Calculated properties

Task: estimate the r2SCAN result for BaCaO2 (space group Pnma).
Answer: compression modulus 84 GPa